First-principles data

La2PSe (R-3m), (10-14) surface; r2SCAN; surface energy 0.66 J/m²
pyrite-type NiS2 (210); r2SCAN; surface energy 0.79 J/m²
ThGe2 (#63), no spin; r2SCAN; calculated band gap 0.00 eV
Ho2Pd6Be (331) (#225); r2SCAN; surface energy 1.71 J/m²
MgCo2Mn2O8 (#44); r2SCAN (remark: the magnetic order is undecided); largest atomic moment 2.52 μB; magnetisation 0.53 T; lead of parallel spins over the best other order -2 meV per magnetic atom
PrRhIn4 (Cmcm); r²SCAN+rVV10; shear modulus 34 GPa; Young's modulus 89 GPa
Sr4MnAs4 (#137); r²SCAN, with independent particles; film's extinction coefficient k at 365 nm 1.30; film's refractive index n at 365 nm 2.62
MgCdS2 (P-4m2); r2SCAN; magnetic moment 0.00 μB per atom
Ca3ZnO (#221); r2SCAN; bulk modulus 51 GPa
SrZnV(PO4)2 (P-1); r²SCAN+U; bulk modulus 90 GPa
SrAu2SiSe4 (#23); AMSET (on HSE06's bands); mobility of electrons in the photodiode 41.8 cm²/(V s); mobility of holes in the photodiode 18.4 cm²/(V s)
Ba7In3O2 (#65); r²SCAN+rVV10; width of the hyperbolic range of photon energy 0.00 eV; chroma C* 1; lightness L* 75; redness a* 0.00; yellowness b* 1; least plasma energy over polarisations 1.28 eV
ScZnIn (P-62m); r2SCAN; bulk modulus 78 GPa
ordered AlSb0.125P0.875 (#216); r2SCAN; lattice thermal conductivity along a at 300 K by the Boltzmann equation in r2SCAN 43.84 W/(m K); lattice thermal conductivity along b at 300 K by the Boltzmann equation in r2SCAN 43.84 W/(m K); lattice thermal conductivity along c at 300 K by the Boltzmann equation in r2SCAN 43.84 W/(m K); free path beyond which half of the heat is carried at 300 K by the Boltzmann equation in r2SCAN 179.5 nm; mean lattice thermal conductivity with one isotope of each element at 300 K by the Boltzmann equation in r2SCAN 44.42 W/(m K); share of the heat-carrying phonons' scattering that is by four-phonon collisions at 300 K by the Boltzmann equation in r2SCAN 6.9 %
TbGa (Cmcm); r²SCAN, from the optical spectrum; plasma energy of the free electrons 3.12 eV
K3Cu3P2 (#166); r2SCAN; magnetic moment 0.00 μB per atom
NdRh6Sb4 (#187); r²SCAN+rVV10, with independent particles; film's extinction coefficient k at 193 nm 1.95; film's refractive index n at 193 nm 1.93
cubic perovskite BaMoO3 (#221); PBEsol; shear modulus 98 GPa; Young's modulus 253 GPa; vs experimental value: shear modulus = 94 GPa (cubic perovskite)
BaPb3O4 (P-62c); HSE06; formation energy -1.48 eV per atom
Ba2S3 (#14); DD-RSH-CAM with spin-orbit coupling; calculated band gap 3.84 eV
CaCr4C4 (#87); PBEsol; bulk modulus 209 GPa
GdScO3 (#62); r2SCAN; density 6.64 g/cm³; energy above competing phases -6 meV/atom; cohesive energy 7.11 eV/atom; vs experimental value: density = 6.638 g/cm³ (perovskite, from unit-cell volume)
Ag2TeSe2 (#36); r²SCAN+rVV10; density 6.25 g/cm³; energy above competing phases 129 meV/atom; cohesive energy 2.81 eV/atom
La5AsS4 (#139); r2SCAN; phonon-limited resistivity at 300 K 21.7 μΩ cm
ferroelectric LiTaO3; r2SCAN; lattice thermal conductivity along a at 300 K by the Boltzmann equation in r2SCAN 5.92 W/(m K); lattice thermal conductivity along b at 300 K by the Boltzmann equation in r2SCAN 5.92 W/(m K); lattice thermal conductivity along c at 300 K by the Boltzmann equation in r2SCAN 8.28 W/(m K); free path beyond which half of the heat is carried at 300 K by the Boltzmann equation in r2SCAN 20.2 nm; mean lattice thermal conductivity with one isotope of each element at 300 K by the Boltzmann equation in r2SCAN 6.72 W/(m K); share of the heat-carrying phonons' scattering that is by four-phonon collisions at 300 K by the Boltzmann equation in r2SCAN 7.1 %; vs experimental value: thermal conductivity = 4.04 W/(m K) (single crystal, manufacturer's value), thermal conductivity = 4.4 W/(m K) (298 K)
InAlN2 (Pmc21); r²SCAN+rVV10 with independent particles and HSE06's gap; spread of the onset of absorption between polarisations 0.33 eV; electronic permittivity by independent particles 5.10; absorption coefficient at 589 nm 0.00 per μm
ScMn2Ga5 (I4/mmm); r2SCAN; density 6.73 g/cm³; energy above competing phases 6 meV/atom; cohesive energy 3.45 eV/atom; states at Fermi level 0.30 per eV per atom
YbMgGe (Pnma); r2SCAN; formation energy -0.66 eV per atom
Ho2HgPb3 (#65); r2SCAN; ratio of the second-greatest to the greatest of the three principal plasma energies 0.88; share of sunlight that a flat surface absorbs 34 %; transmittance of daylight through a film 10 nm thick 22 %; plasmonic quality −ε1/ε2 at 633 nm 0.48; reflectance at 633 nm 65 %; contrast of the reflectance between polarisations at 633 nm 9 points
InAlSe2 (I4/mcm); r2SCAN; density 4.84 g/cm³; energy above competing phases -47 meV/atom; cohesive energy 3.61 eV/atom; states at Fermi level 0.06 per eV per atom
BiMg2MnO6 (P1); r²SCAN+U; magnetic moment 0.00 μB per atom
V2BC (#63); PBEsol; shear modulus 196 GPa; Young's modulus 480 GPa